First-principles data

[r²SCAN] monoclinic Ge1 S5 Sc5 (#12): magnetic moment = 0.0 μB/atom
[r²SCAN] monoclinic Co6 Fe1 Ga3 (#11) (remark: 31% if the elements aren't told apart): percentage of total facet area from the dominant form in the equilibrium morphology = 22 %
[r²SCAN] tetragonal Si1 Zr3 (#86), isolated Mn impurity: solution energy of Mn on the Zr site = 0.60 eV, enthalpy of solution of Mn substituting for Zr at the solubility limit = 0.86 eV, volume change per Mn atom substituting for Zr = -6.7 Å^3, Mn–vacancy binding energy for Mn on the Zr site = 0.37 eV
[HSE06] triclinic F40 Ga1 Mg8 Sb7 (#1): bandgap calculated with spin–orbit coupling (SOC) = 5.62 eV
[r2SCAN+rVV10] monoclinic Ba2 F2 O2 (#12): mass per unit volume = 5.38 g/cm^3, energy relative to competing phases = 18 meV per atom, cohesive energy per atom = 5.16 eV/atom
[r²SCAN] rhombohedral Li3 Mn1 N3 Sr1 (#148): mass per unit volume = 3.67 g/cm^3, energy relative to competing phases = -18 meV per atom, cohesive energy per atom = 3.78 eV/atom
[HSE06] tetragonal Ga2 Sb4 Si1 Zn1 (#121): calculated min. direct gap = 1.12 eV, bandgap calculated with spin–orbit coupling (SOC) = 0.79 eV
[r2SCAN+rVV10] orthorhombic Cs2 Pd3 S4 (#69): mass per unit volume = 5.08 g/cm^3, energy relative to competing phases = -81 meV per atom, cohesive energy per atom = 3.91 eV/atom [measured: Cs2 Pd3 S4 (C2/m): density 5.07 g/cm³ (X-ray)]
[r²SCAN] cubic Ag1 Ce1 Cu1 In1 (#216): mass per unit volume = 8.40 g/cm^3, energy relative to competing phases = 63 meV per atom, cohesive energy per atom = 3.58 eV/atom, electronic density of states at the Fermi level N(E_F) = 0.56 per eV per atom
[r²SCAN] orthorhombic B1 Hf3 N2 (#71), point defect P(i) (remark: with one N atom pushed out of its site): change in cell volume induced by one extra phosphorus atom = 18.4 Å^3
[r²SCAN] orthorhombic Bi2 Pm1 (210) surface (#62): surface energy per unit area = 0.4 J/m²
[r2SCAN+rVV10] alpha-SnF2 (C2/c): mass per unit volume = 5.20 g/cm^3, energy relative to competing phases = 6 meV per atom, cohesive energy per atom = 4.15 eV/atom [measured: density 4.85 g/cm³ (monoclinic), cohesive energy 3.81 eV per atom (heats of formation)]